According to HSE06 ΔSCF on r2SCAN+rVV10 geometries, a surface Si atom (bonded to H and 2 Si, and to Cl of the adsorbate; 0.1 Å above the adsorbate-free surface's top heavy atom) beside reacted ClF3 (split into Cl (on Si) and 3 × F (on Si)) on H/Si(100)-(2×1) (1 ML, one H per dimer atom) (adsorbed at an areal density of 0.85/nm²) (remark: other products may be lower) has a core-level Si 2p3/2 binding energy (from the vacuum level of the adsorbate-free surface, calibrated to one measured line) of 105.01 eV and a core-level Si 2p3/2 binding-energy shift (relative to the substrate's own line) of 1.10 eV.